DFT results

| crystal | symmetry | functional | result |
|---|---|---|---|
| InAsSe3 | Cmc2_1 | r2SCAN+rVV10 | area-normalized exfoliation energy 17.5 meV/Å²; E_exf 44 meV per atom; E_exf (lower-energy stacking) 18.5 meV/Å²; monolayer ionization potential 5.71 eV |
| CoGeTe3 | R-3 | r2SCAN+rVV10 | area-normalized exfoliation energy 19.8 meV/Å²; E_exf 76 meV per atom; monolayer ionization potential 4.97 eV |
| Sr6Au2Zn | Fmmm | r2SCAN+rVV10 | area-normalized exfoliation energy 55.6 meV/Å²; E_exf 279 meV per atom; monolayer DOS at E_F 0.98 per eV per atom; monolayer work function 3.30 eV; layer height h from lowest to highest nucleus 3.74 Å |
| LaI2Br | Cmcm | r2SCAN+rVV10 | area-normalized exfoliation energy 13.1 meV/Å²; E_exf 71 meV per atom; monolayer ionization potential 6.55 eV; single-layer electron affinity 3.67 eV |
| C4H4CdN4O6 | P2_1/c | r2SCAN+rVV10 | area-normalized exfoliation energy 21.7 meV/Å²; E_exf 38 meV per atom; exfoliation energy of the unrelaxed monolayer 28.9 meV/Å²; monolayer ionization potential 7.11 eV; single-layer electron affinity 4.60 eV |
| Bi2MgTe4 | R-3m | r2SCAN+rVV10 | area-normalized exfoliation energy 17.4 meV/Å²; E_exf 40 meV per atom; E_exf (lower-energy stacking) 18.9 meV/Å² |
| ZrOF2 | Pca2_1 | r2SCAN+rVV10 | area-normalized exfoliation energy 16.1 meV/Å²; E_exf 26 meV per atom; E_exf (lower-energy stacking) 20.1 meV/Å²; monolayer ionization potential 8.20 eV |
| CaBi2Te4 | R-3m | r2SCAN+rVV10 | area-normalized exfoliation energy 18.1 meV/Å²; E_exf 44 meV per atom; monolayer ionization potential 5.73 eV |
| Ba3RhZn | Pmmn | r2SCAN+rVV10 | area-normalized exfoliation energy 41.0 meV/Å²; E_exf 272 meV per atom; monolayer DOS at E_F 0.88 per eV per atom; monolayer work function 2.08 eV; layer height h from lowest to highest nucleus 4.07 Å |
| Y2MnCo | R3m | r2SCAN+rVV10 | area-normalized exfoliation energy 94.9 meV/Å²; E_exf 312 meV per atom; monolayer DOS at E_F 0.87 per eV per atom; vacuum level difference between the two sides of the monolayer 0.06 eV; net moment μ_net of the free-standing layer 3.27 μB per formula unit |
| C6H6BrClKNO3S | P2_1/c | r2SCAN+rVV10 | area-normalized exfoliation energy 15.7 meV/Å²; E_exf 13 meV per atom; monolayer ionization potential 6.23 eV; single-layer electron affinity 2.84 eV; layer height h from lowest to highest nucleus 15.95 Å |
| C7H7CaNO6 | C2/c | r2SCAN+rVV10 | area-normalized exfoliation energy 32.3 meV/Å²; E_exf 95 meV per atom; monolayer ionization potential 6.03 eV; single-layer electron affinity 2.04 eV |
| GaTe | C2/m | r2SCAN+rVV10 | area-normalized exfoliation energy 12.7 meV/Å²; E_exf 66 meV per atom; monolayer ionization potential 5.19 eV |
| AuAsTe | Pca2_1 | r2SCAN+rVV10 | area-normalized exfoliation energy 25.3 meV/Å²; E_exf 158 meV per atom; monolayer ionization potential 5.15 eV |
| Bi3Te4 | R-3m | r2SCAN+rVV10 | area-normalized exfoliation energy 20.7 meV/Å²; E_exf 54 meV per atom; monolayer DOS at E_F 0.53 per eV per atom; monolayer work function 4.36 eV; layer height h from lowest to highest nucleus 10.72 Å |
| Sb2Te3 | P-3m1 | r2SCAN+rVV10 | area-normalized exfoliation energy 18.9 meV/Å²; E_exf 60 meV per atom; E_exf (lower-energy stacking) 20.5 meV/Å² |
| AsSeBr | P2_1/m | r2SCAN+rVV10 | area-normalized exfoliation energy 15.5 meV/Å²; E_exf 65 meV per atom; E_exf (lower-energy stacking) 15.8 meV/Å²; monolayer ionization potential 6.11 eV |
| Bi2GeS4 | R-3m | r2SCAN+rVV10 | area-normalized exfoliation energy 17.3 meV/Å²; E_exf 34 meV per atom; monolayer ionization potential 6.25 eV |
| UBr2Cl2 | C2/m | r2SCAN+rVV10 | area-normalized exfoliation energy 10.8 meV/Å²; E_exf 49 meV per atom; monolayer ionization potential 6.46 eV |
| Nb3SBr7 | P3m1 | r2SCAN+rVV10 | area-normalized exfoliation energy 18.0 meV/Å²; E_exf 72 meV per atom; vacuum level difference between the two sides of the monolayer 0.92 eV; layer height h from lowest to highest nucleus 3.44 Å; single-layer strain on separation from the parent crystal 0.0 % |
| BaAu2F12 | P1 | r2SCAN+rVV10 | area-normalized exfoliation energy 10.8 meV/Å²; E_exf 17 meV per atom; monolayer ionization potential 10.52 eV |
| HfSbSe4 | C2/m | r2SCAN+rVV10 | area-normalized exfoliation energy 17.6 meV/Å²; E_exf 75 meV per atom; monolayer DOS at E_F 0.35 per eV per atom; monolayer work function 5.74 eV; layer height h from lowest to highest nucleus 3.17 Å |
| La4P2Se | R-3m | r2SCAN+rVV10 | area-normalized exfoliation energy 78.9 meV/Å²; E_exf 175 meV per atom; monolayer DOS at E_F 0.80 per eV per atom; monolayer work function 3.20 eV; net moment μ_net of the free-standing layer 2.33 μB per formula unit |
| MnInSn2Se5 | Cmc2_1 | r2SCAN+rVV10 | area-normalized exfoliation energy 32.6 meV/Å²; E_exf 90 meV per atom; exfoliation energy of the unrelaxed monolayer 48.6 meV/Å² |
| Co3IrTe8 | C2/m | r2SCAN+rVV10 | area-normalized exfoliation energy 39.9 meV/Å²; E_exf 166 meV per atom; monolayer work function 5.16 eV; layer height h from lowest to highest nucleus 2.98 Å; center-to-center distance between adjacent layers in the bulk 5.53 Å |
| AsP | R-3m | r2SCAN+rVV10 | area-normalized exfoliation energy 19.0 meV/Å²; E_exf 103 meV per atom; exfoliation energy of the unrelaxed monolayer 24.4 meV/Å²; E_exf (lower-energy stacking) 19.9 meV/Å² |
| Zn(NO3)2 | R3 | r2SCAN+rVV10 | area-normalized exfoliation energy 19.8 meV/Å²; E_exf 40 meV per atom; monolayer ionization potential 7.44 eV; single-layer electron affinity 5.36 eV |
| C18H18Bi2Br6S4 | P-1 | r2SCAN+rVV10 | area-normalized exfoliation energy 13.2 meV/Å²; E_exf 27 meV per atom; monolayer ionization potential 5.65 eV |
| SiTe | Cm | r2SCAN+rVV10 | area-normalized exfoliation energy 15.2 meV/Å²; E_exf 67 meV per atom; monolayer ionization potential 4.44 eV |
| MnSb2F8 | C2/m | r2SCAN+U+rVV10 | area-normalized exfoliation energy 23.4 meV/Å²; E_exf 70 meV per atom; exfoliation energy of the unrelaxed monolayer 29.4 meV/Å² |
| NbTe3 | Cmcm | r2SCAN+rVV10 | area-normalized exfoliation energy 29.2 meV/Å²; E_exf 116 meV per atom; monolayer DOS at E_F 0.44 per eV per atom; monolayer work function 4.96 eV; layer height h from lowest to highest nucleus 4.46 Å |
| Ba2AgSi | R3m | r2SCAN+rVV10 | area-normalized exfoliation energy 36.1 meV/Å²; E_exf 168 meV per atom; monolayer DOS at E_F 0.57 per eV per atom; monolayer work function 2.94 eV; net moment μ_net of the free-standing layer 0.93 μB per formula unit |